SiGe5N8 (Pm, monoclinic), neutral Ge-site vacancy (site 3 of 5), 28-atom supercell; DFT (PBEsol) (remark: doubtful: the cell isn't fully relaxed); calculated widest DOS gap near the Fermi level EF 1.719 eV; calculated highest occupied to lowest unoccupied eigenvalue gap 0.000 eV